Computed values

compound & symmetry & system & functional & remark & result & expt. \\
\hline
orthorhombic CdHg$_3$STe$_3$ & Pmm2 & +1.5% [100] uniaxial strain & Stillinger-Weber (force field) & - & lowest ω$_{opt}$(Γ) (< 0 if imaginary) 42.35 1/cm & - \\
orthorhombic InGa$_3$As$_4$ & Amm2 & - & GFN1-xTB (tight binding) & - & lowest ω$_{opt}$(Γ) (< 0 if imaginary) 19.71 1/cm & - \\
rhombohedral ZrNb$_4$C$_2$N$_3$ & R3m & - & PET-MAD-S 1.6 (machine-learned potential) & - & lowest ω$_{opt}$(Γ) (< 0 if imaginary) 88.28 1/cm & - \\
wurtzite zinc telluride & P6$_3$mc & - & PBEsol & - & lowest ω$_{opt}$(Γ) (< 0 if imaginary) 39.58 1/cm & - \\
cubic WCo$_2$ & Fd$\bar{3}$m & - & EAM (force field) & - & lowest ω$_{opt}$(Γ) (< 0 if imaginary) 64.80 1/cm & - \\
orthorhombic calcium orthostannate & Pbam & - & PBE & - & lowest ω$_{opt}$(Γ) (< 0 if imaginary) 98.47 1/cm; relative permittivity ε$_r$ (electronic contribution, averaged over directions) 3.958; directionally averaged long-wavelength refractive index 1.990 & - \\
SrCaRe2Bi4 & P4mm & - & SevenNet-0 (machine-learned potential) & - & lowest ω$_{opt}$(Γ) (< 0 if imaginary) -70.36 1/cm & - \\
tetragonal CaMnBi$_2$ & I$\bar{4}$m2 & - & PET-OMat-S (machine-learned potential) & - & lowest ω$_{opt}$(Γ) (< 0 if imaginary) 26.95 1/cm & - \\
monoclinic LiPSe$_2$ & C2/m & - & PET-OMat-S (machine-learned potential) & - & lowest ω$_{opt}$(Γ) (< 0 if imaginary) 58.33 1/cm & - \\
trigonal GaAl$_2$ & P$\bar{3}$m1 & +1.2% isotropic strain within the (0001) plane & LDA & - & lowest ω$_{opt}$(Γ) (< 0 if imaginary) 66.55 1/cm & - \\
hexagonal Pt$_6$GeSi$_2$ & P$\bar{6}$ & - & PET-OMat-S (machine-learned potential) & - & lowest ω$_{opt}$(Γ) (< 0 if imaginary) -27.93 1/cm & - \\
Ca3O2Se & I4/mmm & - & PBEsol & - & lowest ω$_{opt}$(Γ) (< 0 if imaginary) -119.5 1/cm & - \\
orthorhombic BaCdOSe & Cmcm & - & PET-OMat-S (machine-learned potential) & - & lowest ω$_{opt}$(Γ) (< 0 if imaginary) -82.26 1/cm & - \\
hexagonal B$_3$N$_2$Sb & P$\bar{6}$m2 & - & rev-vdW-DF2 & - & lowest ω$_{opt}$(Γ) (< 0 if imaginary) -475.0 1/cm & - \\
tetragonal Al$_2$PAs & P$\bar{4}$m2 & sheared by +1.8% between the [100] and [001] axes & PBE & - & lowest ω$_{opt}$(Γ) (< 0 if imaginary) 121.0 1/cm; relative permittivity ε$_r$ (electronic contribution, averaged over directions) 8.807; directionally averaged long-wavelength refractive index 2.968 & - \\
NbReS$_4$ & - & isolated sheet, +4.8% in-plane biaxial strain & SevenNet-0 (machine-learned potential) & - & lowest ω$_{opt}$(Γ) (< 0 if imaginary) 69.23 1/cm & - \\
tetragonal Th$_3$Al$_2$ & P4/mbm & -1.5% isotropic strain within the (001) plane & r2SCAN & - & lowest ω$_{opt}$(Γ) (< 0 if imaginary) 39.13 1/cm & - \\
1T-PtSe2 & P-3m1 & -1% biaxial strain in the (0001) plane & optB88-vdW & doubtful: it relaxed to a cell whose proportions differ from the given one's by over 8% & lowest ω$_{opt}$(Γ) (< 0 if imaginary) 164.6 1/cm & - \\
trigonal CdZnSSe & P3m1 & +3.6% strain along the [0001] axis, no transverse cell relaxation & PBEsol & - & lowest ω$_{opt}$(Γ) (< 0 if imaginary) 50.59 1/cm & - \\
tetragonal CaAl$_2$HfO$_6$ & P4/mmm & - & MACE-MPA-0 (machine-learned potential) & - & lowest ω$_{opt}$(Γ) (< 0 if imaginary) -178.9 1/cm & - \\
trigonal GaBP$_2$ & P3m1 & - & PBEsol & - & lowest ω$_{opt}$(Γ) (< 0 if imaginary) 67.49 1/cm & - \\
monoclinic Sr$_2$CP$_2$Cl$_2$ & C2/m & -2% isotropic strain within the (001) plane & PBE & - & lowest ω$_{opt}$(Γ) (< 0 if imaginary) 49.27 1/cm & - \\
monoclinic Mg$_7$ZnO$_8$ & P2/m & +3% isotropic strain within the (010) plane & PBE & - & lowest ω$_{opt}$(Γ) (< 0 if imaginary) 113.4 1/cm; relative permittivity ε$_r$ (electronic contribution, averaged over directions) 3.468; directionally averaged long-wavelength refractive index 1.862 & - \\
wurtzite InN & P63mc & -1.5% uniaxial strain along [0001] & GFN1-xTB (tight binding) & - & lowest ω$_{opt}$(Γ) (< 0 if imaginary) 66.80 1/cm & - \\
Ba3Hf2Te7 & I4/mmm & - & PET-MAD-S 1.6 (machine-learned potential) & - & lowest ω$_{opt}$(Γ) (< 0 if imaginary) -32.71 1/cm & - \\
hexagonal Ba$_2$AgAuBi$_2$ & P$\bar{6}$m2 & -3% [0001] uniaxial strain & r2SCAN & - & lowest ω$_{opt}$(Γ) (< 0 if imaginary) 34.78 1/cm & - \\
cubic beryllium carbide & Fm$\bar{3}$m & +0.8% isotropic strain within the (110) plane & PBEsol & - & lowest ω$_{opt}$(Γ) (< 0 if imaginary) 621.1 1/cm; relative permittivity ε$_r$ (electronic contribution, averaged over directions) 7.041; directionally averaged long-wavelength refractive index 2.654 & unstrained Be2C (Fm-3m): refractive index = 2.635 \\
orthorhombic GeSnO$_4$ & Cmmm & +1.5% [010] uniaxial strain & rigid-ion Morse (force field) & - & lowest ω$_{opt}$(Γ) (< 0 if imaginary) 158.1 1/cm & - \\
hexagonal In$_2$SeS & P$\bar{6}$m2 & +3% isotropic strain within the (0001) plane & PET-MAD-S 1.6+D3(BJ) (machine-learned potential) & - & lowest ω$_{opt}$(Γ) (< 0 if imaginary) 21.80 1/cm & - \\
Cs3BrI2 & C2/m & - & PET-OMAD-S (machine-learned potential) & - & lowest ω$_{opt}$(Γ) (< 0 if imaginary) 33.50 1/cm & - \\
Mo2Fe2NiSi4 & P3m1 & - & MACE-MPA-0 (machine-learned potential) & - & lowest ω$_{opt}$(Γ) (< 0 if imaginary) 62.45 1/cm & - \\
tausonite (strontium titanate) & - & +3% strain along the [001] axis, no transverse cell relaxation & rigid-ion Morse (force field) & - & lowest ω$_{opt}$(Γ) (< 0 if imaginary) 154.6 1/cm & - \\